Calculated properties

Task: estimate the rev-vdW-DF2//r²SCAN+rVV10 result for the etch step (*N)SnF3 + HCl(g) → *NH + SnClF3(g) (HCl breaking the last Sn-N back bond; once the site has reacted with 2 HF; Sn in place of the reacting Si atom; the site also has a dative bond to *NH; the site also has a dative bond to *NH2) on β-Si3N4(0001) with a mixed termination of 6.0 NH2 nm⁻² and 6.0 NH nm⁻² (supercell cross-section 1.50 nm²) (remark: not checked against measurements).
Answer: reactant adsorption energy (negative if bound) -0.53 eV, overall reaction energy (isolated reactants to isolated products) 0.58 eV, reaction energy from separated reactants to adsorbed products -1.13 eV and desorption energy E_des of the volatile product 1.71 eV

Task: estimate the HSE06-D3(BJ)//r²SCAN+rVV10 result for the reaction SiHCl3(g) → SiHCl2* + Cl* (dissociative adsorption) at two neighbouring rebonded atoms at a step's foot (bare Ge and bare Ge) on stepped Si(001)-(2×1) with rebonded SB steps, H-terminated except at the reaction site (periodic surface cell, 4.73 nm²) (remark: not checked against measurements).
Answer: adsorption energy before reaction (negative if bound) -0.57 eV and ΔE_rxn from the separated reactants to the product -2.06 eV

Task: estimate the RPBE//r²SCAN+rVV10 result for the reaction H2O(g) → OH* + H* (dissociative adsorption) at two neighbouring rebonded atoms at a step's foot (bare Si and bare Si) on clean Si(001)-(2×1) with rebonded SB steps (periodic surface cell, 4.73 nm²) (remark: not checked against measurements; the steps were kept buckled, though a level form with spins is lower in some methods).
Answer: adsorption energy before reaction (negative if bound) -0.47 eV

Q: What does r²SCAN+rVV10 give for the reaction AlCH3(g) + H* → AlH(CH3)* (insertion in a surface bond) at a surface Si atom on 4H-SiC(0001):H (periodic surface cell, 0.98 nm²) (remark: not checked against measurements)?
A: The adsorption energy before reaction (negative if bound) is -0.23 eV and the ΔE_rxn from the separated reactants to the product is -1.43 eV.

Q: What does ωB97M-V//r²SCAN+rVV10 give for the reaction O-H* + SiMe3(NC4H8) → O-SiMe3* + pyrrolidine (first ligand exchange) on a-SiO2 with 4.1 OH/nm² (periodic surface cell, 1.45 nm²) (remark: not checked against measurements; one patch of a glass that a learned potential made)?
A: The adsorption energy before reaction (negative if bound) is -1.16 eV, the reaction energy ΔE, separated reactants → separated products is -0.98 eV, the reaction energy from separated reactants to adsorbed products, before desorption is -1.86 eV and the desorption energy E_des (gaseous product) is 0.88 eV.

Task: estimate the rev-vdW-DF2//r²SCAN+rVV10 result for the reaction O-H* + Hf(NEtMe)4 → O-Hf(NEtMe)3* + HNEtMe (first ligand exchange) on hydroxylated m-ZrO2(-111) (4.5 bridging OH nm⁻²) (periodic surface cell, 1.33 nm²) (remark: not checked against measurements).
Answer: adsorption energy before reaction (negative if bound) -1.72 eV, reaction energy ΔE, separated reactants → separated products -2.03 eV, E(separated products, best site found) − E(separated reactants) -2.66 eV, reaction energy from separated reactants to adsorbed products, before desorption -2.40 eV and desorption energy E_des (gaseous product) 0.38 eV

Q: What does rev-vdW-DF2//r²SCAN+rVV10 give for the ligand transfer F* + SnCl4 → Cl* + SnFCl3, which hands Cl to a top Hf atom (originally bonded to 5 F and 1 O) on amorphous HfO2 with 6.7 F/nm² (1.19 nm^2 surface supercell) (remark: not checked against measurements; one patch of a glass that a learned potential made; the surface is metastable, as it has a lower form)?
A: The adsorption energy before reaction (negative if bound) is -0.88 eV, the overall reaction energy, separated reactants to separated products is 0.59 eV, the reaction energy from the separated reactants to the adsorbed products, before desorption is -0.26 eV and the desorption energy of the product molecule is 0.85 eV.

Q: What does HSE06-D3(BJ)//r²SCAN+rVV10 give for the etch step (*Ge)2GeF2 + HF(g) → (*Ge)GeF3 + *GeH (HF breaking the Ge-Ge back bond; once the site has reacted with 1 F2) on F-terminated Ge(100)-(2×1) (one F per dimer atom) (supercell cross-section 1.28 nm²) (remark: not checked against measurements)?
A: The reactant adsorption energy (negative if bound) is -0.44 eV and the reaction energy ΔEr (product relative to isolated reactants) is 0.17 eV.

Task: estimate the ωB97M-V//r²SCAN+rVV10 result for the reaction Al(CH3)3(g) + H* → Al(CH3)2* + CH4(g) (exchange with a surface group; the molecule's C atom bonds to the surface group's H atom, and the rest of the molecule stays on the surface) at a surface P atom on H-covered, 2×2-reconstructed GaP(001) surface (a single H on every dimer, surface cell of 1.18 nm²) (remark: not checked against measurements).
Answer: adsorption energy before reaction (negative if bound) -1.06 eV, reaction energy ΔE, separated reactants → separated products -0.83 eV, reaction energy from separated reactants to adsorbed products, before desorption -1.11 eV and desorption energy E_des (gaseous product) 0.28 eV

Task: estimate the ωB97M-V//r²SCAN+rVV10 result for the ligand transfer F* + SiHCl(CH3)2 → Cl* + SiHF(CH3)2, which hands Cl to a top Zn atom (originally bonded to 4 F and 1 O) on fluorinated (10-10)-oriented wurtzite ZnO, fluorine areal density 11.9×10¹⁴ cm⁻² (1.34 nm^2 surface supercell) (remark: not checked against measurements; the surface is metastable, as it has a lower form).
Answer: adsorption energy before reaction (negative if bound) -0.61 eV, overall reaction energy, separated reactants to separated products -0.91 eV, reaction energy from the separated reactants to the adsorbed products, before desorption -1.05 eV and desorption energy of the product molecule 0.14 eV